DFT results

r2SCAN+rVV10 run on Y6PTe5 (C2/m) finished: electrons per atom (filled shells, Y 4d) = 2.2, electrons per atom (filled shells, P 3p) = 3.8, band centre from the Fermi level (filled shells, P 3p) = -3.62 eV, electrons per atom (filled shells, Te 5s) = 1.6, band centre from the Fermi level (filled shells, Te 5s) = -12.60 eV, electrons per atom (filled shells, Te 5p) = 4.6
r2SCAN+rVV10 run on Sn4GaTe5 (No. 71) finished: electrons per atom (filled shells, Te 5s) = 1.8, band centre from the Fermi level (filled shells, Te 5s) = -11.38 eV, electrons per atom (filled shells, Te 5p) = 4.2, band centre from the Fermi level (filled shells, Te 5p) = -2.94 eV
r2SCAN+U run on gadolinium nickelate (GdNiO3) (No. 167) finished: electrons per atom (filled shells, Gd 5d) = 1.2, band centre from the Fermi level (filled shells, Gd 5d) = -3.58 eV, electrons per atom (filled shells, Gd 4f) = 7.1, band centre from the Fermi level (filled shells, Gd 4f) = -3.45 eV, electrons per atom (filled shells, Ni 3d) = 8.0, band centre from the Fermi level (filled shells, Ni 3d) = -3.87 eV
r2SCAN+rVV10 run on C10H22N2O4Zn (No. 15) finished: electrons per atom (filled shells, C 2p) = 2.8, band centre from the valence band top (filled shells, C 2p) = -4.86 eV, electrons per atom (filled shells, O 2p) = 4.8, band centre from the valence band top (filled shells, O 2p) = -2.82 eV
r2SCAN run on InCu3Ni2 (No. 191) finished: electrons per atom (filled shells, Ni 3d) = 8.9, band centre from the Fermi level (filled shells, Ni 3d) = -1.60 eV, electrons per atom (filled shells, Cu 3d) = 9.8, band centre from the Fermi level (filled shells, Cu 3d) = -2.99 eV, electrons per atom (filled shells, In 5s) = 1.3, band centre from the Fermi level (filled shells, In 5s) = -5.93 eV
r2SCAN run on RhNiZr2 (No. 11) finished: electrons per atom (filled shells, Zr 4d) = 3.0, band centre from the Fermi level (filled shells, Zr 4d) = -2.35 eV, electrons per atom (filled shells, Ni 3d) = 8.8, band centre from the Fermi level (filled shells, Ni 3d) = -2.11 eV, electrons per atom (filled shells, Rh 4d) = 8.3, band centre from the Fermi level (filled shells, Rh 4d) = -3.10 eV
r2SCAN+rVV10 run on C6H18AsCl2NSi2 (P-1) finished: electrons per atom (filled shells, C 2p) = 3.7, band centre from the valence band top (filled shells, C 2p) = -3.28 eV, electrons per atom (filled shells, As 4s) = 1.7, band centre from the valence band top (filled shells, As 4s) = -9.19 eV, electrons per atom (filled shells, As 4p) = 2.0, band centre from the valence band top (filled shells, As 4p) = -3.41 eV
r2SCAN+rVV10 run on NiNb2SeS4 (No. 63) finished: electrons per atom (filled shells, Ni 3d) = 8.7, band centre from the Fermi level (filled shells, Ni 3d) = -2.31 eV, electrons per atom (filled shells, Nb 4d) = 3.9, electrons per atom (filled shells, Se 4p) = 4.3, band centre from the Fermi level (filled shells, Se 4p) = -3.90 eV, electrons per atom (filled shells, S 3p) = 4.4
r2SCAN run on InRh4La2Sb3 (No. 115) finished: electrons per atom (filled shells, Sb 5p) = 3.3, band centre from the Fermi level (filled shells, Sb 5p) = -3.80 eV
r2SCAN run on VCa2O4Cl (No. 57) finished: electrons per atom (filled shells, V 3d) = 3.0, band centre from the valence band top (filled shells, V 3d) = -3.17 eV, electrons per atom (filled shells, O 2p) = 5.0, band centre from the valence band top (filled shells, O 2p) = -2.06 eV, electrons per atom (filled shells, Cl 3p) = 5.8, band centre from the valence band top (filled shells, Cl 3p) = -1.20 eV
r2SCAN+rVV10 run on C8H17BrN2 (No. 4) finished: electrons per atom (filled shells, C 2p) = 3.0, band centre from the valence band top (filled shells, C 2p) = -5.43 eV, electrons per atom (filled shells, H 1s) = 0.7, band centre from the valence band top (filled shells, H 1s) = -5.55 eV, electrons per atom (filled shells, N 2p) = 3.2, band centre from the valence band top (filled shells, N 2p) = -5.60 eV
r2SCAN run on Rh2TaCa (No. 123) finished: electrons per atom (filled shells, Ta 5d) = 3.8, band centre from the Fermi level (filled shells, Ta 5d) = -3.61 eV, electrons per atom (filled shells, Rh 4d) = 8.4, band centre from the Fermi level (filled shells, Rh 4d) = -2.98 eV
r2SCAN run on Sn5In6Sr3 (No. 59) finished: electrons per atom (filled shells, In 5s) = 1.3, band centre from the Fermi level (filled shells, In 5s) = -5.46 eV, electrons per atom (filled shells, In 5p) = 2.1, band centre from the Fermi level (filled shells, In 5p) = -3.46 eV, electrons per atom (filled shells, Sn 5s) = 1.5, band centre from the Fermi level (filled shells, Sn 5s) = -7.33 eV
r2SCAN run on MgLaNaTeO6 (No. 11) finished: electrons per atom (filled shells, Te 5p) = 1.2, band centre from the valence band top (filled shells, Te 5p) = -5.10 eV, electrons per atom (filled shells, O 2p) = 5.1, band centre from the valence band top (filled shells, O 2p) = -2.00 eV
r2SCAN run on Ni9Zn2Ga (P4/mmm) finished: electrons per atom (filled shells, Ni 3d) = 8.9, band centre from the Fermi level (filled shells, Ni 3d) = -1.90 eV, electrons per atom (filled shells, Zn 3d) = 10, band centre from the Fermi level (filled shells, Zn 3d) = -7.25 eV, electrons per atom (filled shells, Ga 4s) = 1.3, band centre from the Fermi level (filled shells, Ga 4s) = -7.56 eV
r2SCAN run on Sr5Ru2N6 (C2/c) finished: electrons per atom (filled shells, Ru 4d) = 6.3, band centre from the Fermi level (filled shells, Ru 4d) = -4.44 eV, electrons per atom (filled shells, N 2p) = 4.4, band centre from the Fermi level (filled shells, N 2p) = -3.84 eV